DFT results

BaCu2Ni (R3m, No. 160) (+2% (0001) biaxial strain) was studied in r²SCAN, where its average volume per atom equals 21.2 Å^3/atom.
C9H3Br2NO2S (C2/c, No. 15) was studied in r²SCAN+D3(BJ), where its electron effective mass equals 5.99 m₀.
lithium tetrachlorogallate (LiGaCl4) (I-4, No. 82) was studied in r²SCAN (remark: doubtful: it relaxed to a cell whose proportions differ from the given one's by over 8%), where its average volume per atom equals 26.5 Å^3/atom.
Cu3In2Sn3 (R-3m) was studied in HSE06 (remark: doubtful: it relaxed to a cell whose proportions differ from the given one's by over 8%), where its bulk modulus K equals 62 GPa.
Ge4HfTi6Zr (Amm2, No. 38) was studied in PBEsol, where its average volume per atom equals 16.6 Å^3/atom.
Within HISS, strontium aluminum niobate (Sr2AlNbO6) (Fm-3m, No. 225) (+1.5% (111) biaxial strain) is found to have a computed minimum direct energy gap of 5.284 eV, a ΔE vs. the undeformed cell of 6.765 meV atom⁻¹ and a mean biaxial stress (tension positive) of 6.104 GPa.
Cu2GaS4Ti (I-4, No. 82) was studied in r²SCAN, where its mass density equals 4.055 g/cm^3, its mean NN distance equals 2.304 Å, its length of lattice vector a equals 5.283 Å, its unit-cell parameter c equals 10.94 Å and its ⟨dNN⟩ (Ti site, 4-fold coordination) equals 2.364 Å.
CoCuPt4Ru2 (P4/mmm, No. 123) was studied in PBEsol+SOC, where its DOS near EF (about ±0.2 eV) equals 1.217 states/eV per atom, its maximum site-projected spin moment equals 1.865 μB and its maximum absolute site-resolved orbital moment m_orb equals 0.091 μB.
Within MS-B86bl, Mo3Nb2Ta4 (P-3m1, No. 164) is found to have a DOS near EF (about ±0.2 eV) of 0.889 states/eV per atom.
Within PBEsol+DMFT, hcp iron (P63/mmc, No. 194) (uniaxially strained by +2% along [1-100]) is found to have a maximum long-time d-shell magnetic moment in the paramagnetic phase of 0.345 μB, a largest instantaneous d-shell magnetic moment of 1.866 μB and a quasiparticle mass enhancement factor m*/mb of 1.567.
Within PBEsol, Ge2SrTe3 (P-3m1, No. 164) is found to have a C13 of 35.80 GPa, a C33 of 82.44 GPa, a C44 of 48.28 GPa, a polycrystalline Poisson's ratio ν (Hill average) of 0.225, an aggregate compressional wave velocity VP of 3.944 km s⁻¹ and a S-wave velocity of the polycrystalline material of 2.349 km s⁻¹.
CoNi2Pt12 (I4/m, No. 87) was studied in EAM (force field), where its average volume per atom equals 14.1 Å^3/atom.